First-principles data

* low-cristobalite SiO2(101) (single-silanol coverage: 4.9 nm⁻²), loss peak (mostly the antisymmetric C-H stretch of CH3 bonded to Si) in the infrared difference spectrum (after less before, reacting groups only, field normal to the surface, 20 cm-1 line width) of the step O-SiMe3* + AlMe3 → O-AlMe2* + SiMe4 (earlier: SiMe3(NMe2) binds at O-H and loses NMe2 as HNMe2), A_cell = 1.6 nm²: r2SCAN+rVV10 (remark: such values missed their lab check in r2SCAN+rVV10; the product may have lower forms) ν̃_harm 3097 cm-1